Simulation summary

When Ti2Nb3Mo4 (space group P-3m1) is calculated with DFT (r2SCAN), the intermediate-to-maximum principal plasma frequency ratio is 1, the solar absorptance αs (flat surface) is 32 %, the negative of the ratio of the real to the imaginary part of the permittivity at 1550 nm is 1.18, the optical reflectance for 1550 nm light is 88 % and the 1550 nm reflectivity contrast between light polarizations is 2 points.

When Ge3Rh5 (space group Pbam, #55) is calculated with DFT (r2SCAN), the intermediate-to-maximum principal plasma frequency ratio is 0.94, the solar absorptance αs (flat surface) is 43 %, the visible light transmission (VLT) at 10 nm film thickness is 20 %, the negative of the ratio of the real to the imaginary part of the permittivity at 250 nm is 0.00, the optical reflectance for 250 nm light is 38 % and the 250 nm reflectivity contrast between light polarizations is 8 points.

When Au2C3Ti5 (space group R-3m, #166) is calculated with DFT (r2SCAN), the intermediate-to-maximum principal plasma frequency ratio is 1, the solar absorptance αs (flat surface) is 44 %, the visible light transmission (VLT) at 10 nm film thickness is 27 %, the negative of the ratio of the real to the imaginary part of the permittivity at 633 nm is 0.00, the optical reflectance for 633 nm light is 47 % and the 633 nm reflectivity contrast between light polarizations is 4 points.

We ran DFT (r2SCAN) on lanthanum ditelluride (LaTe2) (space group Pma2, #28) (remark: only rough, in a semimetal) and found that its intermediate-to-maximum principal plasma frequency ratio is 0.70.

When CuLaSi3Sr (space group Fmmm, #69) is calculated with DFT (r2SCAN), the intermediate-to-maximum principal plasma frequency ratio is 0.93, the solar absorptance αs (flat surface) is 55 %, the visible light transmission (VLT) at 10 nm film thickness is 27 %, the negative of the ratio of the real to the imaginary part of the permittivity at 633 nm is 0.00, the optical reflectance for 633 nm light is 39 % and the 633 nm reflectivity contrast between light polarizations is 19 points.

When AlB2-type vanadium diboride is calculated with DFT (r2SCAN), the intermediate-to-maximum principal plasma frequency ratio is 0.85, the solar absorptance αs (flat surface) is 37 %, the visible light transmission (VLT) at 10 nm film thickness is 31 %, the negative of the ratio of the real to the imaginary part of the permittivity at 633 nm is 0.51, the optical reflectance for 633 nm light is 60 % and the 633 nm reflectivity contrast between light polarizations is 12 points.

When BiSc3Te2 (space group Immm, #71) is calculated with DFT (r2SCAN), the intermediate-to-maximum principal plasma frequency ratio is 0.96, the solar absorptance αs (flat surface) is 59 %, the visible light transmission (VLT) at 200 nm film thickness is 0.00 %, the negative of the ratio of the real to the imaginary part of the permittivity at 555 nm is 0.00, the optical reflectance for 555 nm light is 31 % and the 555 nm reflectivity contrast between light polarizations is 2 points.

When nickel (Ni) (space group Fm-3m, #225) is calculated with DFT (r2SCAN), the intermediate-to-maximum principal plasma frequency ratio is 1, the solar absorptance αs (flat surface) is 26 %, the visible light transmission (VLT) at 10 nm film thickness is 17 %, the negative of the ratio of the real to the imaginary part of the permittivity at 633 nm is 0.58, the optical reflectance for 633 nm light is 68 % and the 633 nm reflectivity contrast between light polarizations is 0 points.

When Ga12MnY4 (space group Im-3m, #229) is calculated with DFT (r2SCAN), the intermediate-to-maximum principal plasma frequency ratio is 1, the solar absorptance αs (flat surface) is 34 %, the visible light transmission (VLT) at 10 nm film thickness is 16 %, the negative of the ratio of the real to the imaginary part of the permittivity at 300 nm is 0.57, the optical reflectance for 300 nm light is 58 % and the 300 nm reflectivity contrast between light polarizations is 0 points.